Calculated properties

monoclinic Ca2BaF6 in No. 12 was studied in r²SCAN, where its band-gap shift per unit pressure equals 45.4 meV/GPa, its calculated change in band gap per unit volumetric strain equals -1.83 eV, its calculated direct band gap deformation potential ∂Eg,dir/∂ln V equals -1.83 eV and its bulk modulus equals 40.3 GPa.
Within r²SCAN+U, inverse trirutile Mn2TeO6 in No. 136 is found to have a band-gap shift per unit pressure of -19.7 meV/GPa, a calculated change in band gap per unit volumetric strain of 3.34 eV, a calculated direct band gap deformation potential ∂Eg,dir/∂ln V of 3.47 eV, a volume dependence of the magnetic moment, ∂ln m/∂ln V of 0.22 and a bulk modulus of 170 GPa.
cubic ScTl3F6 in No. 225 was studied in r²SCAN, where its band-gap shift per unit pressure equals -121 meV/GPa, its calculated change in band gap per unit volumetric strain equals 5.10 eV, its calculated direct band gap deformation potential ∂Eg,dir/∂ln V equals 4.48 eV and its bulk modulus equals 42.0 GPa.
Within r²SCAN+U, monoclinic BaMnPO4ClF in No. 14 is found to have a band-gap shift per unit pressure of 8.9 meV/GPa, a calculated change in band gap per unit volumetric strain of -0.70 eV, a calculated direct band gap deformation potential ∂Eg,dir/∂ln V of -0.73 eV, a volume dependence of the magnetic moment, ∂ln m/∂ln V of 0.14 and a bulk modulus of 78.1 GPa.
Within r²SCAN+rVV10, monoclinic C9H21Bi in No. 7 is found to have a band-gap shift per unit pressure of -85.4 meV/GPa, a calculated change in band gap per unit volumetric strain of 0.79 eV, a calculated direct band gap deformation potential ∂Eg,dir/∂ln V of 0.84 eV and a bulk modulus of 9.2 GPa.
Within r²SCAN+rVV10, triclinic C9H16ClCuNO8 in No. 2 is found to have a band-gap shift per unit pressure of 3.0 meV/GPa, a calculated change in band gap per unit volumetric strain of -0.06 eV, a calculated direct band gap deformation potential ∂Eg,dir/∂ln V of -0.15 eV and a bulk modulus of 20.2 GPa.
Zn2CoTeO6 in C2/c was studied in r²SCAN+U, where its band-gap shift per unit pressure equals 18.2 meV/GPa, its calculated change in band gap per unit volumetric strain equals -2.79 eV, its calculated direct band gap deformation potential ∂Eg,dir/∂ln V equals -2.79 eV, its volume dependence of the magnetic moment, ∂ln m/∂ln V equals 0.00 and its bulk modulus equals 153 GPa.
trigonal MoFe2Ba3O9 in No. 164 was studied in r²SCAN+U, where its band-gap shift per unit pressure equals -19.4 meV/GPa, its calculated change in band gap per unit volumetric strain equals 2.81 eV, its calculated direct band gap deformation potential ∂Eg,dir/∂ln V equals 2.58 eV, its volume dependence of the magnetic moment, ∂ln m/∂ln V equals 0.02 and its bulk modulus equals 145 GPa.
Within r²SCAN, BaSr3Zr4O12 in Pm is found to have a band-gap shift per unit pressure of 19.2 meV/GPa, a calculated change in band gap per unit volumetric strain of -3.03 eV and a bulk modulus of 158 GPa.
orthorhombic calcium selenate (CaSeO4) in No. 64 was studied in r²SCAN, where its band-gap shift per unit pressure equals 36.4 meV/GPa, its calculated change in band gap per unit volumetric strain equals -2.47 eV, its calculated direct band gap deformation potential ∂Eg,dir/∂ln V equals -3.03 eV and its bulk modulus equals 67.7 GPa.
Within r²SCAN, rhombohedral HfCu3Cs2F12 in No. 166 is found to have a band-gap shift per unit pressure of -6.7 meV/GPa, a calculated change in band gap per unit volumetric strain of 0.26 eV, a calculated direct band gap deformation potential ∂Eg,dir/∂ln V of 0.26 eV, a volume dependence of the magnetic moment, ∂ln m/∂ln V of -0.03 and a bulk modulus of 38.7 GPa.
CsB3O5 in P212121 was studied in r²SCAN, where its band-gap shift per unit pressure equals 189 meV/GPa, its calculated change in band gap per unit volumetric strain equals -5.34 eV, its calculated direct band gap deformation potential ∂Eg,dir/∂ln V equals -4.43 eV and its bulk modulus equals 28.2 GPa.
Within r²SCAN, tetragonal potassium tetraperoxoniobate(V) (K3Nb(O2)4) in No. 121 is found to have a band-gap shift per unit pressure of 9.7 meV/GPa, a calculated change in band gap per unit volumetric strain of -0.35 eV, a calculated direct band gap deformation potential ∂Eg,dir/∂ln V of -0.65 eV and a bulk modulus of 36.7 GPa.
trigonal PtBaTeO6 in No. 149 was studied in r²SCAN, where its band-gap shift per unit pressure equals 27.8 meV/GPa, its calculated change in band gap per unit volumetric strain equals -2.70 eV, its calculated direct band gap deformation potential ∂Eg,dir/∂ln V equals -2.97 eV and its bulk modulus equals 97.3 GPa.
rhombohedral AuSr2N in No. 160 was studied in r²SCAN, where its band-gap shift per unit pressure equals -24.4 meV/GPa, its calculated change in band gap per unit volumetric strain equals 1.17 eV, its calculated direct band gap deformation potential ∂Eg,dir/∂ln V equals 1.00 eV and its bulk modulus equals 48.0 GPa.
Within r²SCAN, K2Ti(BO3)2 in R-3m is found to have a band-gap shift per unit pressure of 15.5 meV/GPa, a calculated change in band gap per unit volumetric strain of -1.07 eV, a calculated direct band gap deformation potential ∂Eg,dir/∂ln V of -1.07 eV and a bulk modulus of 69.2 GPa.
Within r²SCAN+rVV10, triclinic C6H22Cl4N2Sn in No. 2 is found to have a band-gap shift per unit pressure of 75.9 meV/GPa, a calculated change in band gap per unit volumetric strain of -1.06 eV, a calculated direct band gap deformation potential ∂Eg,dir/∂ln V of -1.11 eV and a bulk modulus of 13.9 GPa.
CsLiSO3·2H2O in Cm was studied in r²SCAN, where its band-gap shift per unit pressure equals 166 meV/GPa, its calculated change in band gap per unit volumetric strain equals -4.29 eV, its calculated direct band gap deformation potential ∂Eg,dir/∂ln V equals -2.15 eV and its bulk modulus equals 25.9 GPa.
Within r²SCAN, double perovskite IrNd2LiO6 (remark: 4f levels left out; 4f moments left out) is found to have a band-gap shift per unit pressure of -2.9 meV/GPa, a calculated change in band gap per unit volumetric strain of 0.36 eV, a calculated direct band gap deformation potential ∂Eg,dir/∂ln V of 0.36 eV, a volume dependence of the magnetic moment, ∂ln m/∂ln V of 0.22 and a bulk modulus of 121 GPa.
Within r²SCAN, wurtzite-derived Zn2PN3 is found to have a band-gap shift per unit pressure of 36.9 meV/GPa, a calculated change in band gap per unit volumetric strain of -7.21 eV, a calculated direct band gap deformation potential ∂Eg,dir/∂ln V of -6.29 eV and a bulk modulus of 196 GPa.
triclinic C18H20MnN4O8 in No. 2 was studied in r²SCAN+rVV10, where its band-gap shift per unit pressure equals 19.0 meV/GPa, its calculated change in band gap per unit volumetric strain equals -0.30 eV, its calculated direct band gap deformation potential ∂Eg,dir/∂ln V equals -0.40 eV, its volume dependence of the magnetic moment, ∂ln m/∂ln V equals -0.02 and its bulk modulus equals 15.8 GPa.
triclinic CrTi5P6O24 in No. 1 was studied in r²SCAN+U, where its band-gap shift per unit pressure equals 17.4 meV/GPa, its calculated change in band gap per unit volumetric strain equals -2.59 eV, its calculated direct band gap deformation potential ∂Eg,dir/∂ln V equals -2.69 eV, its volume dependence of the magnetic moment, ∂ln m/∂ln V equals 0.12 and its bulk modulus equals 149 GPa.
triclinic C14H9IN2 in No. 2 was studied in r²SCAN+rVV10, where its band-gap shift per unit pressure equals -87.4 meV/GPa, its calculated change in band gap per unit volumetric strain equals 1.01 eV, its calculated direct band gap deformation potential ∂Eg,dir/∂ln V equals 1.78 eV and its bulk modulus equals 11.5 GPa.
FeP2O6 in C2/c was studied in r²SCAN+U, where its band-gap shift per unit pressure equals -17.9 meV/GPa, its calculated change in band gap per unit volumetric strain equals 1.12 eV, its calculated direct band gap deformation potential ∂Eg,dir/∂ln V equals 1.13 eV, its volume dependence of the magnetic moment, ∂ln m/∂ln V equals 0.01 and its bulk modulus equals 62.8 GPa.